Simulation summary

- a shorted capacitor of wurtzite Ga0.67Sc0.33N (0001) between Au(111) electrodes, 8 cation planes thick, ordered alloy with zigzag chains of the rarer cation, fcc Au strained to fit the film, abrupt single-domain model, at the interface that the polarization points toward: r2SCAN+rVV10 (remark: not checked against measurements) areal density of contacts between gallium in the film and gold in the electrode 14.1 per nm², min. contact length (film Ga to electrode Au) 2.54 Å, average Ga(film)–Au(electrode) contact distance 2.83 Å, areal density of contacts between scandium in the film and gold in the electrode 10.6 per nm², min. contact length (film Sc to electrode Au) 2.89 Å, average Sc(film)–Au(electrode) contact distance 2.97 Å